DFT (PBEsol) predicts that cubic ScGaF₆ (#225) has a mean electron mass of 0.76 electron masses.
DFT (PBEsol) gives tetragonal Sr₂ZnS₂F₂ (#115) a volume of 18.6 Å³ per atom.
DFT (PBEsol) gives trigonal WAlN₂ (#156) a lowest optical phonon at the zone centre (negative if imaginary) of 172.6 cm⁻¹.
r2SCAN meta-GGA predicts that tetragonal ordered Hf₀.₅Zr₁.₅Ni (#99) has an energy of formation of -0.25 eV per atom.